DFT results

Y7ScO12 [C2/c, no. 15] was studied in r2SCAN meta-GGA, where its static dielectric constant equals 13.5.
MnRhSb6 [C2/m, no. 12] was studied in r2SCAN meta-GGA, where its density equals 7.08 g/cm³, its energy relative to the most stable decomposition products equals 39 meV/atom, its E_coh equals 3.23 eV atom⁻¹ and its electronic density of states at the Fermi level N(E_F) equals 0.30 per eV per atom.
bixbyite indium oxide [Ia-3, no. 206] was studied in HSE06 hybrid DFT, where its net magnetic moment μ equals 0.00 μ_B/atom.
Within r2SCAN meta-GGA, Ti3Ni4P4 [Pm, no. 6] is found to have an atomic volume of 13.1 Å^3/atom.
Within r2SCAN, with independent particles, alpha-tantalum hemicarbide (gap: HSE06) is found to have a layer thickness d (OD = 3, λ = 193 nm) of 48 nm, a n (film, λ = 193 nm) of 2.16 and a film k at 193 nm of 2.20.
Within r2SCAN+U, rhodonite (MnSiO3) [P-1] is found to have a calculated smallest direct band-gap energy E_g,dir of 3.29 eV.
The (120) surface of AgInS2 [Pna21] was studied in r2SCAN+rVV10, where its surface energy equals 0.56 J/m^2.
Ga4SnO8 [C2/m, no. 12] was studied in ensemble Monte Carlo (on r2SCAN's valleys corrected by HSE06), where its average electron velocity over the first 50 nm at 20 kV/cm equals 0.41 10⁷ cm/s and its electron drift velocity under an applied field of 20 kV/cm equals 0.462 10⁷ cm/s.
LaMoO3 [Pnma] was studied in r2SCAN+U+rVV10, where its density equals 7.04 g/cm³ and its energy relative to the most stable decomposition products equals -89 meV/atom.
lanthanum copper oxytelluride [P4/nmm, no. 129] was studied in r2SCAN meta-GGA, where its net magnetic moment μ equals 0.00 μ_B/atom.
Within r2SCAN+rVV10, Ga2GeO5 [P-1, no. 2] is found to have a B_0 of 161 GPa.
BiTeO4 [Cc] was studied in G0W0 with the Bethe-Salpeter equation (from r2SCAN) (remark: estimated for the indirect exciton, with the direct one at 3.89 eV), where its calculated optical band gap (G0W0-BSE) equals 3.81 eV.
A15 Nb3Bi was studied in r2SCAN meta-GGA, where its atomic volume equals 19.2 Å^3/atom.
LaRhTeO6 [P-31c, no. 163] was studied in r2SCAN+rVV10, where its lattice thermal conductivity κ_a at 300 K from r2SCAN BTE calculations equals 8.32 W m⁻¹ K⁻¹, its b-axis κ_l at T = 300 K obtained by solving the BTE with the r²SCAN functional equals 8.32 W m⁻¹ K⁻¹, its lattice thermal conductivity along [001] at 300 K obtained by solving the BTE with r2SCAN force constants equals 6.09 W m⁻¹ K⁻¹, its phonon mean-free-path at a normalised accumulated thermal conductivity of 0.5 at 300 K (Peierls–Boltzmann equation, r²SCAN) equals 23.9 nm, its direction-averaged phonon thermal conductivity of the isotopically pure crystal at 300 K from the Boltzmann transport equation with r2SCAN equals 7.62 W m⁻¹ K⁻¹ and its τ_4ph⁻¹/τ_tot⁻¹ for heat-carrying modes (r2SCAN-BTE, T = 300 K) equals 3.4 %.
Within r2SCAN+rVV10, the (101) surface of CuCd2GaTe4 [I-4] (remark: may be polar) is found to have a surface energy of 0.60 J/m^2.
Y12Ni6In [Im-3] was studied in r2SCAN meta-GGA, where its calculated E_g equals 0.00 eV.